orthorhombic O6Pb3Ru [Cmc21, no. 36], neutral H at an interstitial site (H_i), calculated in a cell of 40 atoms; r²SCANh; theoretical largest energy gap near the Fermi level 0.692 eV; theoretical energy gap between occupied and unoccupied states 0.692 eV; total magnetic moment per cell 7 μB; largest single-site spin moment (m_max) 0.922 μB
monoclinic CdIn4O8Zn [C2/m, no. 12]; r²SCAN+rVV10; theoretical largest energy gap near the Fermi level 0.700 eV; theoretical energy gap between occupied and unoccupied states 0.700 eV